Computed values

Formula, Space group, System, experiment, Functional, Remark, Result
Cr2SeTe, Pmn21, -, -, MACE-MPA-0 (machine-learned potential), -, lowest q = 0 optical phonon frequency ν_opt (minus sign if imaginary) 33.91 cm^-1
orthorhombic FeSe, "Cmme, No. 67", +3% uniaxial strain along [010], -, rev-vdW-DF2, -, net magnetic moment μ 0.00 Bohr magnetons per atom
Ag3SnP7, P21/m, -, -, PET-OMat-S (machine-learned potential), -, enthalpy of formation -0.06 eV atom⁻¹
CaMn2Ge2, I4/mmm, -, -, vdW-DF2, doubtful: it includes the strain energy of another functional's geometry, enthalpy of formation -0.26 eV atom⁻¹
Ag3CuNi2Sn2, Amm2, -, -, PET-OMat-S (machine-learned potential), -, enthalpy of formation 0.06 eV atom⁻¹
rhombohedral Mo₂N, "R3̄m, No. 166", on the lattice of Ti2N, "unstrained Mo2N (phase not stated): band gap 0 eV (a metal, no gap)", SCAN, -, calculated band-gap energy 0.00 eV
orthorhombic YSc₂InN₄, "Cccm, No. 66", -, -, GGA-PBEsol, -, m_e* 0.27 mₑ
monoclinic Mg₅ZnO₆, "C2/m, No. 12", +1% biaxial strain in the (001) plane, -, SevenNet-0 (machine-learned potential), -, volume per atom 9.9 Å3/atom